Simulation summary

DFT (r2SCAN) predicts that monoclinic LaMoBO6 (P21/c) has a conduction-band effective mass of 6.30 m₀. DFT (r2SCAN) gives hexagonal Mn4Te3Se (P-6m2) a conduction-band effective mass of 0.88 m₀.